formula; space group; theory; remark; formation enthalpy [eV per atom]
Bi1 Fe1 O6 Sr2; P4/mmm; DFT (r2SCAN); -; -2.07
Mo1 N2 Ti3; C222; DFT (r2SCAN); doubtful: it includes the strain energy of another functional's geometry; -1.18
Ba2 O6 Sn1 Ti1; Amm2; DFT (r2SCAN); -; -2.98
InGaAsSb; Pmm2; DFT (LDA); doubtful: it includes the strain energy of another functional's geometry; -0.11
Al3 Co1 Ni1 Pt1; Amm2; PET-OMat-S (machine-learned potential); -; -0.71
ordered Hf0.75Ti0.25N; Pm-3m; DFT (PBEsol); -; -1.95
W2S3Te; Pmc21; r2SCAN+rVV10; doubtful: it includes the strain energy of another functional's geometry; -0.71
Se1 Te1 W1; R3m; DFT (PBEsol); doubtful: it includes the strain energy of another functional's geometry; -0.22